compound, space group, theory, result, experiment
ordered In₀.₆Al₀.₄P, "R3m, rhombohedral", GFN1-xTB (tight binding), polycrystalline shear modulus in the Voigt-Reuss-Hill approximation 28.11 GPa; Young's modulus (Voigt–Reuss–Hill average) 74.10 GPa; elastic stiffness c11 109.6 GPa; elastic stiffness c12 50.02 GPa; elastic stiffness c13 43.25 GPa; elastic stiffness c33 118.3 GPa, -
LiAl7, P-6m2, MACE-MPA-0 (machine-learned potential), polycrystalline shear modulus in the Voigt-Reuss-Hill approximation 16.42 GPa; Young's modulus (Voigt–Reuss–Hill average) 45.51 GPa; elastic stiffness c11 99.21 GPa; elastic stiffness c12 58.40 GPa; elastic stiffness c13 45.42 GPa; elastic stiffness c33 103.2 GPa, -
cubic gallium monoarsenide, -, GFN1-xTB (tight binding), polycrystalline shear modulus in the Voigt-Reuss-Hill approximation 29.64 GPa; Young's modulus (Voigt–Reuss–Hill average) 75.58 GPa; elastic stiffness c11 83.77 GPa; elastic stiffness c12 42.11 GPa; elastic stiffness c44 37.54 GPa; Poisson's ratio from the Hill-averaged bulk and shear moduli 0.275, "shear modulus 46.6 GPa, Young's modulus 120 GPa (zincblende), C11 118.1 GPa, C12 53.72 GPa (zincblende, single crystal, 298 K, adiabatic), C44 59.4 GPa (zincblende, single crystal, pure), Poisson's ratio 0.24"
Al₂GaBN₄, "Aem2, orthorhombic", PET-OMat-S (machine-learned potential), polycrystalline shear modulus in the Voigt-Reuss-Hill approximation 146.5 GPa; Young's modulus (Voigt–Reuss–Hill average) 358.3 GPa; highest Γ-point phonon frequency of the simulation cell 843.1 1/cm; total energy with respect to the I-4-ordered phase 1.153 meV/atom, -